Within HSE06, Si₂I (#166) is found to have a calculated VBM–CBM gap of 1.1 eV.

BeCu₂GeS₄ (#121) (at the lattice parameters of BeCu₂SiS₄) was studied in HSE12, where its calculated VBM–CBM gap equals 2.2 eV.